DFT results

NaAgGaBO₄ (space group I4̄, #82) by HSE03 (remark: doubtful) => harmonic average of the effective mass of holes over crystal directions 1.643 mₑ
Ti2Co3NiSi2Ge2 (space group C2) by GGA-PBEsol => mean atomic volume 13.0 Å3/atom
Fe₃Pt₂Ni (space group C2/m, #12), (100)-oriented surface, 6.4 Å film by HSE (remark: doubtful) => vacuum work function 4.84 eV
Cs₂SnBr₂Cl₄ (space group I4/mmm, #139), tellurium incorporated on the bromine sublattice (Te(Br)), 1 in 8 by GGA-PBEsol => net spin magnetic moment per cell 1 Bohr magnetons, maximum local spin moment 0.414 Bohr magnetons
Cs₂AgAuTe₂ (space group P6̄m2, #187), (112̄0)-oriented surface, 7.1 Å film by HSE => calculated Eg^dir 2.377 eV
ordered CdS₀.₂₅Se₀.₆₂₅Te₀.₁₂₅ (space group Cm, #8), neutral selenium vacancy defect (v(Se)) (site 2 of 5), 32-atom cell by HSE => calculated widest band gap in the vicinity of the Fermi level 1.489 eV, calculated energy gap between occupied and unoccupied states 1.489 eV
NbV₄Mn₅ (space group P4/mmm, #123), (101)-oriented surface, 11.3 Å film by r²SCAN => vacuum work function 3.93 eV
ordered ZnSe₀.₂Te₀.₈ (space group Cm, #8), (010)-oriented surface, 8.5 Å film by BEEF-vdW => conduction band minimum below the vacuum level 3.72 eV
RuIr₂NiAl₄ (space group P4mm, #99), (110)-oriented surface, 10.5 Å film by SOGGA => vacuum work function 4.94 eV
Ru₃Te₈ (space group R3̄, #148), neutral tellurium vacancy defect (v(Te)) (4-fold site), 33-atom cell, Ru-rich by SevenNet-l3i5 (machine-learned potential) => formation energy E_f 1.68 eV
SiBiTe₃ (space group P3̄1m, #162) by SevenNet-0+D3(BJ) (machine-learned potential) => Hill shear modulus 4.52 GPa, modulus of elasticity (Hill average) 12.51 GPa, elastic stiffness coefficient c11 49.75 GPa, elastic stiffness coefficient c12 23.74 GPa, elastic stiffness coefficient c13 12.45 GPa, elastic stiffness coefficient c33 12.79 GPa
RbCaVCl₆ (space group P312, #149) by r²SCAN => cell length a 6.725 angstrom, unit-cell edge length c 7.134 angstrom
MnAl (space group Pmma), (100) surface, 14.9 Å film by GGA-PBEsol => mean nearest-neighbour (NN) spacing 2.562 angstrom, z_max − z_min of the slab's atomic positions 13.04 angstrom, shortest interatomic contact 2.549 angstrom
Ag₉Cu (space group P4/m, #83), (110)-oriented surface, 9.0 Å film by LDA (remark: doubtful: it includes the strain energy of another functional's geometry) => specific surface energy 1.66 J m⁻²
NbPtCuNi₃ (space group R3m, #160) by SevenNet-0 (machine-learned potential) => E_form -0.30 eV atom⁻¹
KLiTlSb (space group R3m, #160), (112̄0)-oriented surface, 7.1 Å film by N12 => calculated E_gap 0.31 eV
Na3Ba3PBi2 (space group P31m), neutral F interstitial, 27-atom cell by HSE => calculated widest band gap in the vicinity of the Fermi level 0.978 eV, calculated energy gap between occupied and unoccupied states 0.000 eV
WSnS₄ (space group Cm, #8) by rVV10 => mean atomic volume 21.9 Å3/atom
TaW₃Mo₄ (space group P2/m, #10) by LDA => calculated E_gap 0.00 eV
Fe₂Ge₃ (space group P4̄c2, #116) by r²SCAN => calculated widest band gap in the vicinity of the Fermi level 0.289 eV, calculated energy gap between occupied and unoccupied states 0.289 eV
TiPtCu2 (space group P21/m) by BLYP (remark: doubtful: the average over energy may be far from the value at the Fermi level itself, and can even change the other way) => N(E) within ~0.4 eV of EF 0.585 states/eV per atom
WPt6Ni (space group P4/mmm), neutral Pt vacancy (next to 8 Pt and 4 W), 32-atom cell by PBEsol+DMFT => max. long-lived d moment (PM state) 0.648 Bohr magnetons, largest equal-time local magnetic moment of any d shell 1.036 Bohr magnetons
Ba₂TeH₂ (space group I4/mmm, #139), (100)-oriented surface, 13.0 Å film by r²SCAN => E_vac − E_VBM 2.43 eV
AgGaTe2 (space group R3m), neutral Ga vacancy, 28-atom cell, from the pure elements by GGA-PBEsol => formation energy E_f 0.78 eV